Q: What does WC give for FeSn2 [I4/mcm] (spins alternating (100) planes)?
A: The calculated bandgap energy is 0.0 eV.